r2SCAN+rVV10 predicts that MnCoNiZn [F-43m] has a formation enthalpy of -0.2 eV atom⁻¹.